Simulation summary

r2SCAN gives the (10-11) face of Nb6Cu7 [R-3m] (12.6 Å thick film) a mean nearest-neighbour (NN) spacing of 2.534 angstrom, a distance between the top and bottom atomic planes of the slab of 11.91 angstrom and a shortest interatomic distance of 2.422 angstrom.
r2SCAN gives the (0001) face of Cu3In2 [P-3m1] (16.1 Å thick film) a mean nearest-neighbour (NN) spacing of 2.574 angstrom, a distance between the top and bottom atomic planes of the slab of 14.49 angstrom and a shortest interatomic distance of 2.549 angstrom.
PBEsol predicts that the (100) face of EuCoO3 [Pnma] (10.6 Å thick film) (remark: doubtful) has a mean nearest-neighbour (NN) spacing of 1.951 angstrom, a distance between the top and bottom atomic planes of the slab of 9.867 angstrom and a shortest interatomic distance of 1.770 angstrom.
r2SCAN gives the (100) face of Ag2CuSn [Pmmn] (9.2 Å thick film) a mean nearest-neighbour (NN) spacing of 2.794 angstrom, a distance between the top and bottom atomic planes of the slab of 7.140 angstrom and a shortest interatomic distance of 2.712 angstrom.
HSE06 gives the (100) face of ordered Cd0.4Zn0.6S0.8Se0.2 [Imm2] (7.9 Å thick film) a mean nearest-neighbour (NN) spacing of 2.358 angstrom, a distance between the top and bottom atomic planes of the slab of 6.508 angstrom and a shortest interatomic distance of 2.292 angstrom.
PBEsol predicts that a (110)-cut slab of Ti2MoAl (about 14 Å thick, with niobium in place of the outermost titanium) has a mean nearest-neighbour (NN) spacing of 2.674 angstrom, a thickness between the outermost atoms of 11.96 angstrom and a shortest interatomic distance between a substituted site and the remainder of the film of 2.624 angstrom.
r2SCAN predicts that the (100) face of Cr4Fe5 [I4/mmm] (8.3 Å thick film) (remark: doubtful) has a mean nearest-neighbour (NN) spacing of 2.466 angstrom, a distance between the top and bottom atomic planes of the slab of 7.744 angstrom and a shortest interatomic distance of 2.425 angstrom.
r2SCAN predicts that the (0001) surface of Ti4Al3 [P63/m] (11.2 Å film) has a mean nearest-neighbour (NN) spacing of 2.726 angstrom, a distance between the top and bottom atomic planes of the slab of 9.091 angstrom and a shortest interatomic distance of 2.674 angstrom.
HSE06 predicts that the (100) face of ordered In0.4Al0.6N [C2] (10.9 Å thick film) has a mean nearest-neighbour (NN) spacing of 1.898 angstrom, a distance between the top and bottom atomic planes of the slab of 10.64 angstrom and a shortest interatomic distance of 1.764 angstrom.
r2SCAN predicts that the (100) face of LuCuAs2 [P4/nmm] (5.7 Å thick film) has a mean nearest-neighbour (NN) spacing of 2.597 angstrom, a distance between the top and bottom atomic planes of the slab of 4.392 angstrom and a shortest interatomic distance of 2.363 angstrom.
HSE06 predicts that the (100) face of In5GaP6 [C2] (6.2 Å thick film) has a mean nearest-neighbour (NN) spacing of 2.474 angstrom, a distance between the top and bottom atomic planes of the slab of 4.601 angstrom and a shortest interatomic distance of 2.412 angstrom.
r2SCAN gives the (11-20) face of V3WAl2C2 [P3m1] (7.3 Å thick film) a mean nearest-neighbour (NN) spacing of 2.141 angstrom, a distance between the top and bottom atomic planes of the slab of 6.189 angstrom and a shortest interatomic distance of 1.919 angstrom.